DFT results

Cu$_{3}$Al$_{4}$(11$\bar{2}$0) surface (space group R3m), 6.8 Å thick film; SCAN+rVV10; work function φ 4.36 eV
SrMg$_{4}$(110) surface (space group I4/m), 10.2 Å thick film; HSE06 hybrid DFT; work function φ 3.69 eV